Calculated properties

Calculations on amorphous germanium-antimony-selenium-sulfur (31 at.% Ge, 30 at.% Sb, 34 at.% Se and 5 at.% S) with r²SCAN (remark: a learned potential made the glass) yield a static dielectric constant ε0 of 23.569.
Calculations on amorphous Ge-doped In₂O₃ (10 cation % Ge) with r²SCAN (remark: a learned potential made the glass) yield a static dielectric constant ε0 of 15.272.
Calculations on a-Si-P-Ti-B-O (cation ratio Si:P:Ti:B = 50:20:16:14) with r²SCAN (remark: a learned potential made the glass) yield a static dielectric constant ε0 of 5.336.
Calculations on a-Ta-Hf-Si-O (cation ratio Ta:Hf:Si = 43:36:21) with r²SCAN (remark: a learned potential made the glass) yield a static dielectric constant ε0 of 13.678.
Calculations on a-Ti-Nb-O (cation ratio Ti:Nb = 68:32) with r²SCAN (remark: a learned potential made the glass) yield a static dielectric constant ε0 of 28.256.
With r²SCAN, we obtain for a-Al₁₄.₆La₁₃.₄Hf₁₂.₆O₄₄N₁₅.₅ (remark: a learned potential made the glass) a static dielectric constant ε0 of 19.042.
Calculations on a-Al-Hf-Si-O (cation ratio Al:Hf:Si = 69:25:6) with r²SCAN (remark: a learned potential made the glass) yield a static dielectric constant ε0 of 10.747.
With r²SCAN, we obtain for amorphous Zr-doped ZnO (20 cation % Zr) (remark: a learned potential made the glass) a static dielectric constant ε0 of 15.575.
With r²SCAN, we obtain for a-Hf-Y-O (cation ratio Hf:Y = 62:38) (remark: a learned potential made the glass) a static dielectric constant ε0 of 19.270.
Calculations on amorphous Ta-doped ZrO₂ (24 cation % Ta) with r²SCAN (remark: a learned potential made the glass) yield a static dielectric constant ε0 of 22.784.
Calculations on a-Zr-Nb-Hf-O (cation ratio Zr:Nb:Hf = 49:40:11) with r²SCAN (remark: a learned potential made the glass) yield a static dielectric constant ε0 of 20.852.
With r²SCAN, we obtain for amorphous Al45Ti21Zr21Hf13 oxide (remark: a learned potential made the glass) a static dielectric constant ε0 of 16.011.
Calculations on a-Hf₁₇.₃Zr₁₆.₆O₆₂.₈N₃.₃ with r²SCAN (remark: a learned potential made the glass) yield a static dielectric constant ε0 of 23.128.
With r²SCAN, we obtain for a-Al₂₂.₁B₁₉.₆O₄₉.₅N₈.₇ (remark: a learned potential made the glass) a static dielectric constant ε0 of 6.467.
With r²SCAN, we obtain for amorphous Si52Sr31Ti11B6 oxide (remark: a learned potential made the glass) a static dielectric constant ε0 of 8.070.
Calculations on amorphous Al62Y21Hf17 oxide with r²SCAN (remark: a learned potential made the glass) yield a static dielectric constant ε0 of 11.935.
With r²SCAN, we obtain for a-Ga-Sn-O (cation ratio Ga:Sn = 50:50) (remark: a learned potential made the glass) a static dielectric constant ε0 of 12.891.
With r²SCAN, we obtain for a-Hf-Ta-Ti-O (cation ratio Hf:Ta:Ti = 66:28:6) (remark: a learned potential made the glass) a static dielectric constant ε0 of 18.738.
Calculations on amorphous Ge31Sb11S58 with r²SCAN (remark: a learned potential made the glass) yield a static dielectric constant ε0 of 12.794.
With r²SCAN, we obtain for amorphous Zn-doped SiO₂ (23 cation % Zn) (remark: a learned potential made the glass) a static dielectric constant ε0 of 5.115.
With r²SCAN, we obtain for a-Al-B-Si-O (cation ratio Al:B:Si = 71:20:9) (remark: a learned potential made the glass) a static dielectric constant ε0 of 6.944.
With r²SCAN, we obtain for a-(Ti₀.₃₇Zr₀.₃₇Hf₀.₂₆)O₂ (remark: a learned potential made the glass) a static dielectric constant ε0 of 24.411.
With r²SCAN, we obtain for a-Zr-Ga-W-O (cation ratio Zr:Ga:W = 51:26:23) (remark: a learned potential made the glass) a static dielectric constant ε0 of 17.370.
With r²SCAN, we obtain for a-Hf-Al-Si-O (cation ratio Hf:Al:Si = 52:33:15) (remark: a learned potential made the glass) a static dielectric constant ε0 of 13.211.
Calculations on amorphous Si86Na14 oxide with r²SCAN (remark: a learned potential made the glass) yield a static dielectric constant ε0 of 4.555.
With r²SCAN, we obtain for amorphous germanium-antimony-sulfur (21 at.% Ge, 29 at.% Sb and 50 at.% S) (remark: a learned potential made the glass) a static dielectric constant ε0 of 17.117.
With r²SCAN, we obtain for a-Ta-Si-Zr-O (cation ratio Ta:Si:Zr = 37:35:28) (remark: a learned potential made the glass) a static dielectric constant ε0 of 11.796.
With r²SCAN, we obtain for amorphous Al61Hf39 oxide (remark: a learned potential made the glass) a static dielectric constant ε0 of 12.731.
Calculations on a-Si-Al-Zr-O (cation ratio Si:Al:Zr = 54:28:18) with r²SCAN (remark: a learned potential made the glass) yield a static dielectric constant ε0 of 6.708.
Calculations on amorphous Zn53Si20Sn15In12 oxide with r²SCAN (remark: a learned potential made the glass) yield a static dielectric constant ε0 of 11.741.
Calculations on amorphous germanium-arsenic-selenium-sulfur (31 at.% Ge, 26 at.% As, 20 at.% Se and 23 at.% S) with r²SCAN (remark: a learned potential made the glass) yield a static dielectric constant ε0 of 12.215.
Calculations on a-Si-B-P-O (cation ratio Si:B:P = 52:29:19) with r²SCAN (remark: a learned potential made the glass) yield a static dielectric constant ε0 of 3.974.